First-principles data

Task: estimate the DFT (r2SCAN) result for an O atom (bonded to 4 Zn; 3.46 Å from the defect) at an O vacancy (charge 0; the missing O was bonded to 1 Ga and 3 Zn; nearest metals Zn at 1.5 Å, Ga at 1.7 Å, Zn at 1.8 Å, Zn at 2.5 Å and Ga at 3.3 Å) in amorphous oxide of Ga and Zn in the atomic ratio 1:1 (remark: such values missed their lab check; a learned potential made the glass).
Answer: ¹⁷O quadrupolar coupling constant C_Q 1.69 MHz and asymmetry η_Q of the quadrupole coupling tensor 0.72

Q: What does optB88-vdW//PBE0-D3(BJ) give for the gas-phase reaction Al(iPr-amd)I2 → Al(CH3)I2 + CH3CH(CH3)NCNCH(CH3)CH3 (iPr-amd: N,N'-diisopropylacetamidinate) (remark: not checked against measurements)?
A: The reaction enthalpy at 298 K is 263.1 kJ mol⁻¹.